Computed values

Crystal	Symmetry	System	Method	Remark	Result
ordered Si1.5Ge0.5C	I-4m2	-	PBEsol	-	unit-cell edge length a 3.266 Å; lattice parameter c 14.85 Å; ρ_calc 3.795 g cm⁻³; average nearest-neighbor distance ⟨dNN⟩ 1.992 Å; separation of the closest pair of atoms 1.922 Å
K3AuGe4(100) surface	Pmmn	6.6 Å thick	PBEsol	-	calculated band gap 0.80 eV
MgTiN2(001) surface	Pnma	10.7 Å thick	r2SCAN	-	E_vac − E_CBM 2.66 eV
ε-Fe(10-11) surface	-	9.3 Å thick	PBE	doubtful	average nearest-neighbor distance ⟨dNN⟩ 2.353 Å; film thickness t from the outermost nuclear positions 7.604 Å; separation of the closest pair of atoms 2.298 Å
rock-salt NiO(001) surface	-	10.2 Å thick	PBEsol+U	doubtful	density of states N(E) averaged over approximately EF ± 0.2 eV 0.791 states/eV per atom
BiSbTe3	R3m	two-dimensional crystal, 3-layer stack	r2SCAN+D4	-	direction-averaged hole mass mh (harmonic mean) 0.188 m_0
Sc5InN6	C2/m	-	PBE	-	ΔHf -1.52 eV/atom
PtPdSe4(001) surface	P2_1/c	5.9 Å thick	PBEsol	-	VBM depth below vacuum 5.19 eV
Ag6ZnIn	P4/mmm	-	PBE	-	unit-cell edge length a 4.174 Å; lattice parameter c 8.283 Å
BN	-	substitutional Si on the B site (SiB) in a sheet, 1-in-16 replacement	HSE06@PBE	doubtful	calculated widest band gap in the vicinity of the Fermi level 2.692 eV
YScGeSiO7	P1	-	MACE-MPA-0+D3(BJ) (machine-learned potential)	-	cell volume per atom 12.8 A^3/atom
NiGaS2BrCl	-	two-dimensional crystal	HSE06	doubtful: a missing or small moment may come from starting with too little spin, or none	maximum atom-resolved spin moment 0.000 Bohr magnetons
SnCu	-	(10-10) slab, thickness ~7 Å, Bi replacing the outermost Sn atoms	AM05	-	electron work function 4.33 eV
Pb2RuFeO6	Fm-3m	-	PBE	not the ground state	ρ_calc 8.770 g cm⁻³; average nearest-neighbor distance ⟨dNN⟩ 2.137 Å; unit-cell edge length a 7.966 Å; mean separation ⟨d⟩ between lead and its 12 closest neighbors 2.816 Å
ordered Ga0.5Al0.5Sb(010) surface	Cm	5.6 Å thick	PET-OMat-S (machine-learned potential)	-	E_surf 0.17 J/m2
BaZnAsF	P4/nmm	neutral Zn vacancy defect (VZn), pure-element reservoirs, 32-atom supercell	PET-OMat-S (machine-learned potential)	-	E_form 1.76 eV